Simulation summary

* Ba4Cu3ReO12 [P3m1]: r2SCAN density 6.91 g/cm³, energy above competing phases 63 meV/atom, cohesive energy 5.01 eV/atom